* Bi2O6Te(131) surface (space group Cmce, No. 64): band alignment in G0W0 (on r²SCAN's bands) (remark: the crystal distorts in a learned potential) IP (G0W0) 7.89 eV, EA (G0W0) 4.62 eV
* MgO5V2 (space group Cmcm, No. 63), double counting: following, kelvin: 600: r²SCAN+DMFT at 600 K, paramagnetic largest dynamically screened local magnetic moment along a single axis in the paramagnetic phase (DMFT) 1.00 μB, maximum instantaneous local moment along a single axis (DMFT) 1.57 μB
* MgMoN2 (space group P6_3/mmc, No. 194), v_Mo: the study of a defect in HSE06 (with r²SCAN's lattice and size correction) HSE06 depth of the defect's deepest level from the nearer band edge 0.44 eV
* CdCl2 (space group I-42d, No. 122): r²SCAN+rVV10 mass per unit volume 3.61 g/cm^3, formation energy ΔE_cp relative to the most competing phases 120 meV atom⁻¹, crystal binding energy relative to isolated atoms 2.63 eV atom⁻¹; vs measured: CdCl2 (R-3m): density = 4.05 g/cm³ (298 K), cohesive energy = 2.57 eV per atom (heats of formation)
* C2GaZr4 (space group P6_3/mmc, No. 194): r²SCAN+rVV10 shear elastic modulus 82 GPa, Young's modulus E 205 GPa
* Fe3Ir8 (space group C2/m, No. 12): r²SCAN atomic volume 14 Å³/atom
* double perovskite Ba2MnO6W(111) surface: r²SCAN+U anion-site hydrogen adsorption energy ΔE_ads -0.16 eV
* Cs12PdIr3F28 (space group Immm), (110) surface: r²SCAN (remark: may be polar) surface energy 0.3 J/m2
* GaIr2La2(001) surface (space group C2/c, No. 15): r²SCAN WF 2.7 eV
* CuGe15Se8Te8 (space group P1, No. 1): r²SCAN shear elastic modulus 18 GPa, Young's modulus E 44 GPa
* La8LuO24Sc7(02-3) surface (space group P-1, No. 2): r²SCAN surface energy 1.2 J/m2
* O5Pb3Ti (space group P2_1, No. 4), Li_Pb: the study of a defect (r²SCAN, against HSE06's band edges, with one trapped carrier's self-interaction removed) defect formation enthalpy at mid-gap E_F under the growth conditions most favourable to the defect 0.43 eV
* CaFe2O12Si4 (space group C2, No. 5): r²SCAN+U atomic volume 11 Å³/atom
* AlO4Ta(010) surface (space group Cmmm, No. 65): r²SCAN surface energy 0.6 J/m2
* Co6Mn5Si (space group Immm, No. 71): r²SCAN max. atomic moment 3.08 μB, magnetisation μ_0M 1.81 T, absolute value of the spin polarization at E_F 100 %, energy of the lowest non-ferromagnetic order relative to the ferromagnetic state 61 meV per magnetic atom
* BiGdO3 (space group R-3, No. 148): HSE06 formation energy from the elements -2.3 eV atom⁻¹